crystal, space group, case, functional, remark, net spin moment [μB per atom]
Al6Co2RhCu3, Cmmm, -, DFT-PBEsol, doubtful, 0.0
hcp Ni, P6_3/mmc, "(10-10) slab, 12.9 Å thick", DFT-PBE, -, 0.6
Co, -, "(0001) slab, t ≈ 14 Å, outermost Co atoms replaced with Ag", DFT-r2SCAN, -, 1.3
orthorhombic CoTe2, -, "(001) slab, 5.9 Å thick", DFT-PBE, doubtful, 0.1
NiPdCo2, Pmmm, "(110) slab, 6.2 Å thick", DFT-r2SCAN, -, 1.3
L10 NiCo, -, "(110) slab, 6.9 Å thick", DFT (LDA), -, 1.2
FeMnV2, P4/mmm, -, DFT-r2SCAN, doubtful, 0.2
IrRh2Co3, P1, -, DFT-r2SCAN, -, 1.4
CoMn, P-6m2, "(11-20) slab, 4.9 Å thick", DFT-PBEsol, doubtful, 0.7
CoAl, R-3m, -, DFT-PBE, -, 0.4
MnSb, P63/mmc, "(11-20) surface, 4.0 Å film", DFT-PBEsol, -, 1.4
CdMnCl4, C2/m, -, DFT-r2SCAN, -, 0.8
O3-type NaCrS2, R-3m, "(11-20) surface, 8.8 Å film", HSEsol, -, 0.8
Mo, -, "(110) slab, t ≈ 9 Å, outermost Mo atoms replaced with Fe", DFT-PBE, -, 1.3
PdMnGe, -, "(10-10) slab, t ≈ 10 Å, outermost Pd atoms replaced with Ni", DFT-PBEsol, -, 1.2
Pt2Mo-type Ni2V, Immm, "(010) slab, 3.6 Å thick", DFT-PBE, -, 0.6
NiO, -, sheet, DFT-PBEsol, -, 0.5
VZrHfSe6, -, isolated sheet, DFT-PBEsol, -, 0.1
Al3Co6TaNiTi, Pmm2, -, DFT-PBEsol, -, 0.3
FeCo, -, "(010) slab, t_film ≈ 12 Å, surface ∥ parent {110}_cubic", WC, -, 2.2
MnTiBa2Sb4, I-4m2, "(100) slab, 11.1 Å thick", DFT-r2SCAN, doubtful, 0.5
LiErO2, I41/amd, -, DFT-HSE06, -, 0.8
Al2AgCo, P4/mmm, -, DFT-PBEsol, -, 0.1
CuCo2Ta, P3m1, -, DFT-r2SCAN, -, 0.8